formula  space group  method  remark  formation energy referenced to the Cc phases of InGaS₃ and InAlS₃ [meV atom⁻¹]
In₂AlGaS₆  No. 1  SCAN  doubtful: it includes the strain energy of another functional's geometry  0.478